CaCl2-type CaBr2(001) slab, 4.3 Å thick by DFT-HSE06 → electron affinity (EA) 2.25 eV
Na2LiGaAs2(110) slab in Cmce, 13.9 Å thick by DFT (LDA) → electron affinity (EA) 3.53 eV
InGaZnO4(11-20) slab in R3m, 8.3 Å thick by revPBE+D3 → electron affinity (EA) 4.31 eV
Ga4Te2SeS in Cm, sheet, 3 layers by PBE+D3(BJ) (remark: doubtful) → electron affinity (EA) 4.22 eV
In2Ga2AlP5(11-20) slab in R3m, 7.9 Å thick by DFT-PBEsol → electron affinity (EA) 4.16 eV
brookite TiO2 in Pbca, (010) surface, 9.2 Å film by DFT-HSE06 → electron affinity (EA) 4.84 eV [experiment: TiO2 (phase not stated): electron affinity 4.1 eV]
t-HfO2(100) slab, 5.4 Å thick by DFT-PBE → electron affinity (EA) 2.21 eV [experiment: HfO2 (phase not stated): electron affinity 2.7 eV]
Mg4CaZnCl12, isolated sheet by DFT-PBE → electron affinity (EA) 3.17 eV
HfGeTe4(110) slab in Cmc21, 7.7 Å thick by DFT-PBE → electron affinity (EA) 4.29 eV
WS2, neutral vacancy on the S sublattice in a sheet, 36 atoms per supercell by DFT-PBE → electron affinity (EA) 4.38 eV
W4MoS10 in Cm, isolated sheet, 1L by PBE+D3(BJ) → electron affinity (EA) 3.88 eV
Ga2AlP2Sb(11-20) slab in P3m1, 8.1 Å thick by DFT-PBEsol → electron affinity (EA) 4.14 eV
CdI2-type HfSe2, isolated sheet, 2 layers thick by DFT (LDA) → electron affinity (EA) 5.32 eV
SnSb2Te4 in R-3m, isolated sheet, 2 layers thick by rev-vdW-DF2 → electron affinity (EA) 4.51 eV
GaBP2 in P3m1, (11-20) surface, 7.0 Å film by PBE+D4 → electron affinity (EA) 4.25 eV
In2Ga3As5(100) slab in I-4m2, 4.1 Å thick by DFT-PBEsol → electron affinity (EA) 3.92 eV